DFT results

Calculations on an N atom (in C4H12NSi; bonded to 2 C and Si, and to Al of the surface) of reacted SiMe2(NMe2)2 (split into C4H12NSi (on Al and N) and C2H6N (on Al)) on bare AlN(10-10) (coverage 1.08 per nm²) with r²SCAN on r²SCAN+rVV10 geometries (remark: other products may be lower) yield a ground-state Bader charge of N of -1.55 e, a net Bader charge of the core-ionized nitrogen atom, core-hole charge included of -1.36 e and an extra electrons in the adsorbate's Bader volumes with the core hole relative to the ground state (overestimate of charge transfer) of 0.17.
With r²SCAN on r²SCAN+rVV10 geometries, we obtain for a surface N atom (bonded to H and Si, and to Si of the adsorbate; donating an H bond to N; 0.1 Å above the adsorbate-free surface's top heavy atom) beside the adsorbed product of the step N-H* + SiH(NMe2)3 → N-SiH(NMe2)2* + HNMe2 on (0001)-oriented β-Si3N4 with surface concentrations of 6.0 × 10¹⁴ NH2/cm² and 6.0 × 10¹⁴ NH/cm² (coverage 0.67 per nm²) (remark: the product may have lower forms) a ground-state Bader charge of N of -2.01 e and a net Bader charge of the core-ionized nitrogen atom, core-hole charge included of -1.59 e.
Calculations on an N atom (in C6H20HfLaN3O2; bonded to 2 C and Hf; one of 2 alike) of the adsorbed product of the step La-O-H* + Hf(NMe2)4 → La-O-Hf(NMe2)3* + HNMe2 (earlier: LaCp3 binds at O-H and loses Cp as CpH, then H2O replaces the grafted group's Cp with OH, releasing CpH (twice)) on OH-terminated α-cristobalite SiO2(101) bearing 4.9 single Si–OH groups per square nanometer (coverage 0.61 per nm²) with r²SCAN on r²SCAN+rVV10 geometries (remark: the product may have lower forms) yield a ground-state Bader charge of N of -1.32 e.
With r²SCAN on r²SCAN+rVV10 geometries, we obtain for an N atom (in C6H18N3Si; bonded to 2 C and Si; one of 3 alike) of reacted SiH(NMe2)3 (split into C6H18N3Si (on O) and H (on Ru)) on 0.25 ML O(hcp)/Ru(0001)-(2×2) (coverage 0.99 per nm²) (remark: other products may be lower; the hole is probably overscreened in this small cell) a net Bader charge of the core-ionized nitrogen atom, core-hole charge included of -1.34 e and an extra electrons in the adsorbate's Bader volumes with the core hole relative to the ground state (overestimate of charge transfer) of 0.40.
With r2SCAN, we obtain for arsenic on the nitrogen site next to boron on the gallium site in gallium(III) nitride (GaN) (charge 0) an average Bader charge of 3 N atoms 2.1 Å from the defect center of -1.74 e, an average Bader charge of 2 Ga atoms 2.8 Å from the defect center of 1.40 e, a q_Bader(Ga) for one atom 2.9 Å from the defect center of 1.42 e, a q_Bader(Ga) for one atom 3.0 Å from the defect center of 1.61 e, an average Bader charge of 4 Ga atoms 3.2 Å from the defect center of 1.61 e and a q_Bader(N) for one atom 3.2 Å from the defect center of -1.61 e.